Simulation summary

According to PBEsol, orthorhombic MgSc3Zn (Cmcm) has a N(E) within ~0.2 eV of E_F of 1.121 states/eV per atom, a G_VRH of 36.78 GPa, a Young's modulus (Voigt–Reuss–Hill average) of 92.23 GPa, a Voigt-Reuss-Hill Poisson ratio ν_VRH of 0.254, a polycrystalline longitudinal elastic wave velocity v_l of 5.578 km s⁻¹ and an aggregate shear-wave velocity V_S of 3.204 km s⁻¹.

At the MACE-MPA-0 (machine-learned potential) level, Mn3Fe2Co3 (Pmm2) shows an aggregate shear-wave velocity V_S of 3.102 km s⁻¹ and a Debye temperature from elastic constants of 465.1 K.

According to r²SCAN, a (001)-oriented surface of tetragonal NbNi2 (I4/mmm) (d_slab = 3.9 Å) has an E_surf of 2.64 J/m².

At the r2SCAN+rVV10 level, a (110)-oriented surface of tetragonal ReGaSi (P4/nmm) (d_slab = 11.2 Å) shows an E_vac − E_F of 4.43 eV.

According to r²SCAN, orthorhombic CeCoIrB2C (F222) has a computed E_gap of 0.00 eV.

At the r²SCAN level, a (10-10)-oriented surface of hexagonal Y3AuAl3Ge2 (P-62m) (d_slab = 18.1 Å) shows an E_vac − E_F of 2.86 eV.

At the HSE06 level, a neutral O vacancy defect (Vac_{O}) (next to 1 Sn and 3 Zn) in monoclinic ordered Zn2Sn0.5Ge0.5O4 (C2/m) (calculated in a cell of 28 atoms) shows an avg. 1NN radial relaxation around the defect (+ outward, − inward) of -0.024 Å and a largest atomic shift in the host crystal of 0.339 Å.

At the HSE06 level, Ca substituting for Mg in MgC2O4 (P21/c) (1 in 4) shows a computed widest band gap in the vicinity of the Fermi level of 5.249 eV and a computed ε(lowest unoccupied) − ε(highest occupied) of 5.249 eV.